r2SCAN shifted to the HSE06 gap gives DyTm5N6 (C2/m) a refractive index at 589 nm (nearly perpendicular to the ab plane) of 3.04, a refractive index at 589 nm (at 9° from a) of 3.04 and a refractive index at 589 nm (along b) of 3.05.
r2SCAN shifted to the HSE06 gap predicts that CaLa<sub>2</sub>ZrO<sub>6</sub> (R3) has a refractive index at 589 nm (across c) of 2.03 and a refractive index at 589 nm (along c) of 1.98.
r2SCAN shifted to the HSE06 gap gives AcBiV<sub>2</sub>O<sub>8</sub> (I-4m2) a refractive index at 589 nm (across c) of 2.10 and a refractive index at 589 nm (along c) of 2.32.
r2SCAN+rVV10 shifted to the HSE06 gap predicts that CsYMgI<sub>6</sub> (P312) has a refractive index at 589 nm (across c) of 1.94 and a refractive index at 589 nm (along c) of 1.91.
r2SCAN+U shifted to the HSE06 gap predicts that BiMn2O2(AsO4) (Pnma) has a refractive index at 589 nm (along a) of 1.97, a refractive index at 589 nm (along b) of 2.04 and a refractive index at 589 nm (along c) of 2.03.
r2SCAN+rVV10 shifted to the HSE06 gap predicts that C<sub>28</sub>H<sub>24</sub>N<sub>6</sub> (P-1) has a refractive index at 589 nm (at 65° from c) of 1.63, a refractive index at 589 nm (at 33° from a) of 1.90 and a refractive index at 589 nm (at 27° from b) of 2.19.
r2SCAN+rVV10 shifted to the HSE06 gap gives Ba<sub>5</sub>P<sub>2</sub>OS (Cmc2<sub>1</sub>) a refractive index at 589 nm (along a) of 2.77, a refractive index at 589 nm (along b) of 3.02 and a refractive index at 589 nm (along c) of 2.95.
r2SCAN shifted to the HSE06 gap gives FrCuH<sub>4</sub> (C2/m) a refractive index at 589 nm (along b) of 1.82, a refractive index at 589 nm (at 3° from a) of 1.82 and a refractive index at 589 nm (nearly perpendicular to the ab plane) of 1.86.
r2SCAN+rVV10 shifted to the HSE06 gap predicts that CdGeI<sub>4</sub> (C2/m) has a refractive index at 589 nm (nearly perpendicular to the bc plane) of 2.65, a refractive index at 589 nm (at 3° from c) of 2.75 and a refractive index at 589 nm (along b) of 2.78.
r2SCAN+rVV10 shifted to the HSE06 gap gives C<sub>3</sub>H<sub>9</sub>Cl<sub>3</sub>GaOP (Cc) a refractive index at 589 nm (at 25° from c) of 1.60, a refractive index at 589 nm (at 42° from a) of 1.63 and a refractive index at 589 nm (along b) of 1.63.
r2SCAN shifted to the HSE06 gap+SOC predicts that HgCd4Te5 (R3m) has a refractive index at 589 nm (across c) of 3.12 and a refractive index at 589 nm (along c) of 3.19.
r2SCAN shifted to the HSE06 gap predicts that BiNbO4 (C2/c) has a refractive index at 589 nm (along b) of 2.41, a refractive index at 589 nm (at 61° from a) of 2.51 and a refractive index at 589 nm (at 21° from c) of 2.61.
r2SCAN shifted to the HSE06 gap gives BiMnIn<sub>2</sub>S<sub>6</sub> (P-1) a refractive index at 589 nm (at 44° from b) of 2.83, a refractive index at 589 nm (at 42° from a) of 3.15 and a refractive index at 589 nm (at 48° from a) of 3.33.
r2SCAN+rVV10 shifted to the HSE06 gap gives SrCaMgAsP (Cmc2<sub>1</sub>) a refractive index at 589 nm (along a) of 3.12, a refractive index at 589 nm (along b) of 3.13 and a refractive index at 589 nm (along c) of 3.06.
r2SCAN+rVV10 shifted to the HSE06 gap gives C2H3N (Cmc21) a refractive index at 589 nm (along a) of 1.49, a refractive index at 589 nm (along b) of 1.70 and a refractive index at 589 nm (along c) of 1.65.
r2SCAN shifted to the HSE06 gap gives Y(CO<sub>3</sub>)F (yttrium fluoride carbonate) (P-62m) a refractive index at 589 nm (across c) of 1.71 and a refractive index at 589 nm (along c) of 1.80.
r2SCAN shifted to the HSE06 gap gives RbPaWO6 (Imma) a refractive index at 589 nm (along a) of 2.08, a refractive index at 589 nm (along b) of 2.10 and a refractive index at 589 nm (along c) of 2.10.
r2SCAN+U shifted to the HSE06 gap gives Ba<sub>2</sub>FeTeO<sub>6</sub> (C2/m) a refractive index at 589 nm (at 4° from b) of 2.02, a refractive index at 589 nm (at 36° from c) of 2.04 and a refractive index at 589 nm (at 54° from a) of 2.06.
r2SCAN+rVV10 shifted to the HSE06 gap predicts that ordered PuOBr<sub>0.5</sub>Cl<sub>0.5</sub> (P4mm) has a refractive index at 589 nm (across c) of 2.22 and a refractive index at 589 nm (along c) of 2.20.
r2SCAN shifted to the HSE06 gap gives Li8NpO6 (R-3) a refractive index at 589 nm (across c) of 1.76 and a refractive index at 589 nm (along c) of 1.79.
r2SCAN+U shifted to the HSE06 gap predicts that Cs<sub>2</sub>Mn(SeO<sub>4</sub>)<sub>2</sub>·6H<sub>2</sub>O Tutton's salt has a refractive index at 589 nm (at 29° from a) of 1.56, a refractive index at 589 nm (along b) of 1.57 and a refractive index at 589 nm (at 12° from c) of 1.58.
r2SCAN+U shifted to the HSE06 gap predicts that Zn<sub>2</sub>Ni<sub>3</sub>O<sub>8</sub> (P6<sub>3</sub>mc) has a refractive index at 589 nm (across c) of 3.72 and a refractive index at 589 nm (along c) of 3.33.
r2SCAN shifted to the HSE06 gap gives AuTc(PO<sub>4</sub>)<sub>2</sub> (P-1) a refractive index at 589 nm (at 48° from b) of 2.07, a refractive index at 589 nm (at 39° from a) of 2.42 and a refractive index at 589 nm (at 30° from c) of 3.58.
r2SCAN+U+rVV10 shifted to the HSE06 gap predicts that VH<sub>2</sub>Cl<sub>6</sub> (C2) has a refractive index at 589 nm (along b) of 1.85, a refractive index at 589 nm (nearly perpendicular to the bc plane) of 1.85 and a refractive index at 589 nm (at 8° from c) of 1.86.